Task: estimate the HSE06 result for near-interface H interstitial in Si3N4/Si(111) (2.4 Å into the Si from interface 1, bonded to 1 Si at charge +1, bonded to 1 Si at charge -1) (remark: one site in one model; one charge is only metastable; this method missed its lab check; includes rebonding).
Answer: vertical trap level ET − EV(Si) for charge 0 → +1 0.69 eV, Franck-Condon shift in the final state of the 0 → +1 charge transition 0.97 eV and ΔQ (+1/0) 4.7 amu^½ Å